Simulation summary

According to r²SCAN, orthorhombic niobium nickel arsenide NbNiAs(001) surface [#62] (Nb termination above As) has a displacement of surface niobium atoms away from the middle of the slab of -0.18 Å. At the r²SCAN level, tetragonal intermetallic HfIn(100) surface [#123] (a half layer of In termination above Hf) shows a displacement of surface indium atoms away from the middle of the slab of -0.07 Å. According to r²SCAN, the (001) surface of YbGa2Al2 [I4/mmm] (ending in half a plane of Yb over Ga) has a displacement of surface ytterbium atoms away from the middle of the slab of -0.24 Å. According to r²SCAN, monoclinic Ca2P2Se6(010) surface [#14] (Se termination above Se and CaP) has a displacement of surface selenium atoms away from the middle of the slab of -0.04 Å. According to r²SCAN, orthorhombic intermetallic BaAg(100) surface [#62] (Ag termination above Ba) has a displacement of surface silver atoms away from the middle of the slab of -0.38 Å. According to r²SCAN, tetragonal protactinium dicarbide(110) surface [#139] (PaC2 termination above PaC2) has a displacement of surface carbon atoms away from the middle of the slab of 0.02 Å and a displacement of surface protactinium atoms away from the middle of the slab of -0.14 Å. According to r²SCAN, the (001) surface of Ba4Sn3O10 [Cmce] (ending in half a plane of O over O) has a displacement of surface oxygen atoms away from the middle of the slab of -0.40 Å. According to r²SCAN, the (310) surface of HfNb8 [C2/m] (ending in HfNb8 over HfNb8) has a displacement of surface niobium atoms away from the middle of the slab of -0.12 Å and a displacement of surface hafnium atoms away from the middle of the slab of 0.00 Å. According to r2SCAN+rVV10, tetragonal ordered Mg0.6Hg0.4Se(100) surface [#119] (Mg3Hg2Se5 termination above Mg3Hg2Se5) has a displacement of surface magnesium atoms away from the middle of the slab of -0.45 Å and a displacement of surface mercury atoms away from the middle of the slab of -0.55 Å. According to r²SCAN, monoclinic zinc molybdenum oxide Zn3Mo2O9(001) surface [#11] (O termination above O and Mo) has a displacement of surface oxygen atoms away from the middle of the slab of -0.10 Å. According to r²SCAN, monoclinic bismuth iridium oxide Bi2IrO6(010) surface [#7] (O termination above O and O) has a displacement of surface oxygen atoms away from the middle of the slab of 0.19 Å. At the r2SCAN+rVV10 level, orthorhombic indium gallium sulfide InGaS3(010) surface [#36] (S termination above S and Ga) shows a displacement of surface sulfur atoms away from the middle of the slab of -0.01 Å. At the r2SCAN+rVV10 level, the (010) surface of SnGeSe2 [Pmc21] (ending in Sn over 2 Se) shows a displacement of surface tin atoms away from the middle of the slab of -0.41 Å. At the r²SCAN level, the (210) surface of NiAsSe [P213] (ending in half a plane of Ni over AsSe) shows a displacement of surface nickel atoms away from the middle of the slab of -1.28 Å. At the r2SCAN+U level, monoclinic lutetium molybdenum oxide LuMoO4(110) surface [#15] (LuO termination above O) shows a displacement of surface oxygen atoms away from the middle of the slab of 0.29 Å and a displacement of surface lutetium atoms away from the middle of the slab of -0.35 Å. At the r²SCAN level, monoclinic scandium tungsten nitride ScWN3(001) surface [#11] (N termination above W) shows a displacement of surface nitrogen atoms away from the middle of the slab of 0.04 Å. At the r²SCAN level, tetragonal zirconium palladium antimonide Zr2PdSb3(001) surface [#115] (Sb termination above Zr) shows a displacement of surface antimony atoms away from the middle of the slab of -0.10 Å. According to r²SCAN, orthorhombic intermetallic BaCaAu3(001) surface [#63] (BaCaAu3 termination above BaCaAu3) has a displacement of surface barium atoms away from the middle of the slab of -0.10 Å and a displacement of surface calcium atoms away from the middle of the slab of -0.25 Å. At the r²SCAN level, orthorhombic intermetallic NiCu(010) surface [#59] (NiCu termination above NiCu) shows a displacement of surface nickel atoms away from the middle of the slab of -0.04 Å and a displacement of surface copper atoms away from the middle of the slab of 0.00 Å. According to r²SCAN, orthorhombic intermetallic MgAu2(131) surface [#63] (MgAu2 termination above MgAu2) has a displacement of surface magnesium atoms away from the middle of the slab of 0.06 Å and a displacement of surface gold atoms away from the middle of the slab of 0.04 Å. According to r²SCAN, the (101) surface of stannite Cu2HgGeS4 [I-42m] (ending in half a plane of Hg over S) has a displacement of surface mercury atoms away from the middle of the slab of -0.94 Å. According to r²SCAN, the (101) surface of Hf2Ge [I4/mcm] (ending in Hf over Ge) has a displacement of surface hafnium atoms away from the middle of the slab of -0.17 Å. According to r²SCAN, paraelectric strontium bismuth tantalate(103) surface [#139] (a half layer of SrO2 termination above TaO3) has a displacement of surface oxygen atoms away from the middle of the slab of -0.43 Å and a displacement of surface strontium atoms away from the middle of the slab of -0.24 Å. At the r²SCAN level, the (110) facet of tolovkite (IrSbS) (S termination above Ir) shows a displacement of surface sulfur atoms away from the middle of the slab of -0.05 Å. According to r2SCAN+rVV10, monoclinic InTeSe3(100) surface [#11] (Se termination above Te, Se and In) has a displacement of surface selenium atoms away from the middle of the slab of 0.53 Å. According to r²SCAN, rhombohedral yttrium gold aluminum silicide Y2AuAl6Si4(0001) surface [#166] (Al termination above Si) has a displacement of surface aluminum atoms away from the middle of the slab of -0.12 Å. According to r2SCAN+rVV10, tetragonal ordered AlSb0.5As0.5(112) surface [#115] (Al termination above AlSbAs) has a displacement of surface aluminum atoms away from the middle of the slab of -0.55 Å. According to r²SCAN, the (103) surface of RhZn5 [Immm] (ending in RhZn5 over RhZn5) has a displacement of surface rhodium atoms away from the middle of the slab of -0.24 Å. According to r2SCAN+rVV10, the (010) surface of TlBi2Cl7 [P-1] (ending in Cl over Cl and Cl) has a displacement of surface chlorine atoms away from the middle of the slab of 0.18 Å. At the r²SCAN level, tetragonal B2SeS2(110) surface [#109] (BS termination above Se) shows a displacement of surface boron atoms away from the middle of the slab of -0.50 Å and a displacement of surface sulfur atoms away from the middle of the slab of 0.02 Å. At the r²SCAN level, tetragonal sodium perrhenate(112) surface [#88] (O termination above O, O and O) shows a displacement of surface oxygen atoms away from the middle of the slab of 0.05 Å. According to r²SCAN, tetragonal intermetallic Mg7Sn(114) surface [#139] (Mg7Sn termination above Mg7Sn) has a displacement of surface magnesium atoms away from the middle of the slab of 0.04 Å and a displacement of surface tin atoms away from the middle of the slab of -0.04 Å.